{"compound": "ordered SrMg0.5Zn0.5Cu3", "space_group": "C2/m", "method": "DFT (r2SCAN)", "unscreened plasma energy of free electrons [eV]": 4.11, "least unscreened plasma energy over polarisations [eV]": 3.56, "lowest plasmon [eV]": 9.24, "plasmonic quality −ε1/ε2 at 633 nm": 1.1, "sunlight absorbed by an opaque piece [%]": 30, "daylight through a 10 nm film [%]": 38}
{"compound": "HfPd7Ge2", "space_group": "I4/mmm", "method": "DFT (r2SCAN)", "unscreened plasma energy of free electrons [eV]": 4.17, "least unscreened plasma energy over polarisations [eV]": 3.47, "sunlight absorbed by an opaque piece [%]": 45, "daylight through a 10 nm film [%]": 13, "width of hyperbolic range [eV]": 0.00, "mean interband ε2 from 800 to 2500 nm": 19}
{"compound": "Nd2Zn15Ge2", "space_group": "R-3m", "method": "DFT (r2SCAN)", "unscreened plasma energy of free electrons [eV]": 4.13, "lowest plasmon [eV]": 13.38, "plasmonic quality −ε1/ε2 at 633 nm": 0.05, "sunlight absorbed by an opaque piece [%]": 34, "daylight through a 10 nm film [%]": 12, "width of hyperbolic range [eV]": 0.00}
{"compound": "Y6SiP2S3", "space_group": "C2/m", "method": "DFT (r2SCAN)", "unscreened plasma energy of free electrons [eV]": 4.33, "least unscreened plasma energy over polarisations [eV]": 4.18, "lowest plasmon [eV]": 16.91, "sunlight absorbed by an opaque piece [%]": 61, "daylight through a 10 nm film [%]": 57, "width of hyperbolic range [eV]": 0.00}
{"compound": "Ti2IrPd", "space_group": "P4/mmm", "method": "DFT (r2SCAN)", "unscreened plasma energy of free electrons [eV]": 4.28, "least unscreened plasma energy over polarisations [eV]": 2.40, "lowest plasmon [eV]": 11.78, "plasmonic quality −ε1/ε2 at 633 nm": 0.05, "sunlight absorbed by an opaque piece [%]": 41, "daylight through a 10 nm film [%]": 23}
{"compound": "Zr4InC2S", "space_group": "P-6m2", "method": "DFT (r2SCAN)", "unscreened plasma energy of free electrons [eV]": 2.99, "least unscreened plasma energy over polarisations [eV]": 1.82, "lowest plasmon [eV]": 16.86, "sunlight absorbed by an opaque piece [%]": 48, "daylight through a 10 nm film [%]": 31, "width of hyperbolic range [eV]": 0.00}
{"compound": "Pd3InO6", "space_group": "Cmmm", "method": "DFT (r2SCAN)", "unscreened plasma energy of free electrons [eV]": 2.01, "least unscreened plasma energy over polarisations [eV]": 1.41, "lowest plasmon [eV]": 0.87, "width of clear window above plasmon [eV]": 0.00, "sunlight absorbed by an opaque piece [%]": 65, "daylight through a 10 nm film [%]": 35}
{"compound": "BaCaMg", "space_group": "P4/nmm", "method": "DFT (r2SCAN)", "unscreened plasma energy of free electrons [eV]": 2.73, "least unscreened plasma energy over polarisations [eV]": 1.82, "lowest plasmon [eV]": 8.04, "plasmonic quality −ε1/ε2 at 633 nm": 1.2, "sunlight absorbed by an opaque piece [%]": 33, "daylight through a 10 nm film [%]": 58}
{"compound": "SrMg2ZnGe", "space_group": "I4mm", "method": "DFT (r2SCAN)", "unscreened plasma energy of free electrons [eV]": 4.15, "least unscreened plasma energy over polarisations [eV]": 3.71, "lowest plasmon [eV]": 12.12, "plasmonic quality −ε1/ε2 at 633 nm": 0.08, "sunlight absorbed by an opaque piece [%]": 46, "daylight through a 10 nm film [%]": 23}
{"compound": "La6Si2SbTe3", "space_group": "C2/m", "method": "r2SCAN+rVV10", "unscreened plasma energy of free electrons [eV]": 2.59, "least unscreened plasma energy over polarisations [eV]": 2.42, "lowest plasmon [eV]": 0.68, "interband onset [eV]": 0.67, "width of clear window above plasmon [eV]": 0.00, "sunlight absorbed by an opaque piece [%]": 66}
{"compound": "Ta2RhSe6", "space_group": "C2/m", "method": "r2SCAN+rVV10", "unscreened plasma energy of free electrons [eV]": 2.48, "least unscreened plasma energy over polarisations [eV]": 0.51, "lowest plasmon [eV]": 20.84, "sunlight absorbed by an opaque piece [%]": 63, "daylight through a 10 nm film [%]": 42, "width of hyperbolic range [eV]": 0.51}
{"compound": "SrAg2Al2", "space_group": "I4/mmm", "method": "DFT (r2SCAN)", "unscreened plasma energy of free electrons [eV]": 6.14, "least unscreened plasma energy over polarisations [eV]": 4.87, "lowest plasmon [eV]": 8.88, "plasmonic quality −ε1/ε2 at 633 nm": 0.99, "sunlight absorbed by an opaque piece [%]": 29, "daylight through a 10 nm film [%]": 33}
{"compound": "Sc6Sn2O", "space_group": "Fm-3m", "method": "DFT (r2SCAN)", "unscreened plasma energy of free electrons [eV]": 2.58, "lowest plasmon [eV]": 13.97, "sunlight absorbed by an opaque piece [%]": 51, "daylight through a 10 nm film [%]": 37, "mean interband ε2 from 800 to 2500 nm": 32}
{"compound": "Ag4Sb3S8", "space_group": "R-3m", "method": "DFT (r2SCAN)", "unscreened plasma energy of free electrons [eV]": 2.50, "least unscreened plasma energy over polarisations [eV]": 2.30, "lowest plasmon [eV]": 1.05, "width of clear window above plasmon [eV]": 0.00, "sunlight absorbed by an opaque piece [%]": 67, "daylight through a 10 nm film [%]": 54}
{"compound": "PrNiGa", "space_group": "Pnma", "method": "DFT (r2SCAN)", "unscreened plasma energy of free electrons [eV]": 2.87, "least unscreened plasma energy over polarisations [eV]": 2.76, "lowest plasmon [eV]": 13.61, "sunlight absorbed by an opaque piece [%]": 44, "daylight through a 10 nm film [%]": 22, "width of hyperbolic range [eV]": 0.00}
{"compound": "Mg3Ir2In2", "space_group": "R-3m", "method": "DFT (r2SCAN)", "unscreened plasma energy of free electrons [eV]": 4.97, "least unscreened plasma energy over polarisations [eV]": 2.98, "lowest plasmon [eV]": 13.30, "plasmonic quality −ε1/ε2 at 633 nm": 0.16, "sunlight absorbed by an opaque piece [%]": 39, "daylight through a 10 nm film [%]": 28}